DFT results

Formula, System, Method, Remark, "log10 of the surface reaction rate constant relative to the adsorbed state, k in s⁻¹, T = 250 °C"
Ru(0001) (clean surface), "reaction Ru(tmm)(CO)3 → Ru(tmm)(CO)3* (between the inhibitors; Ru(tmm)(CO)3 = tricarbonyl(trimethylenemethane)ruthenium) at a full inhibitor layer of (dimethylamino)dimethyl(octyl)silane (bound by SiMe2(nOct)(NMe2) → SiC12H28N* + ½ H2; 1.9 per nm²), less one molecule per cell,, 1.57 nm² cell, gas at 10 Pa", transition-state theory on optB88-vdW//r2SCAN+rVV10, "not checked against measurements; from a constrained structure, not a true saddle; the reference layer relaxed to a lower form; the top may be a constrained point on the way into the layer; with estimated vibrations", 8.8